Computed values

1. 2H-MoS2 in P63/mmc, Cl on S's site, 2H polytype, at the measured lattice, charge +1, atom: Mo with 5 S at 2.39 to 2.40 Å and 1 Cl at 2.47 Å, 2.5 Å from the defect: r2SCAN ΔSCF (remark: such values missed their lab check, which had only other elements) core-level Mo 3d binding-energy shift (relative to the perfect crystal) 0.59 eV, initial-state part of the Mo 3d shift (relative to the perfect crystal) 0.63 eV, final-state (screening) part of the Mo 3d shift (relative to the perfect crystal) -0.04 eV